First-principles data

Q: What does r2SCAN give for RbTaF6 (R-3)?
A: The atomic volume is 16 Å3/atom.

Task: estimate the r2SCANh result for AlNaS2 (Pna2_1).
Answer: atomic volume 23 Å3/atom

Q: What does r2SCAN give for Ir3Sc (P4/mmm)?
A: The atomic volume is 15 Å3/atom.

Task: estimate the HSE06 result for ZnMoN2 (R3m).
Answer: computed Eg (direct) 1.29 eV